First-principles data

With DFT-r2SCAN, we obtain for tetragonal FePd₂Pt₂ (space group I4/mmm) an ε_2^inter(3 eV) of 12 and an ε_2^inter(5 eV) of 5.5.

Calculations on hexagonal Nb₄C₂AsP (space group P6̄m2) with DFT-r2SCAN yield an ε_2^inter(3 eV) of 15 and an ε_2^inter(5 eV) of 11.

With DFT-r2SCAN, we obtain for monoclinic Ti₈C₄O₃ (space group C2/m) an ε_2^inter(0.5 eV) of 65, an ε_2^inter(0.75 eV) of 42, an ε_2^inter(1 eV) of 34, an ε_2^inter(1.25 eV) of 29, an ε_2^inter(1.5 eV) of 27 and an ε_2^inter(2 eV) of 14.

With DFT-r2SCAN, we obtain for hexagonal ScAlSi (space group P6̄2m) an ε_2^inter(0.5 eV) of 49, an ε_2^inter(0.75 eV) of 52, an ε_2^inter(1 eV) of 42, an ε_2^inter(1.25 eV) of 33, an ε_2^inter(1.5 eV) of 32 and an ε_2^inter(2 eV) of 28.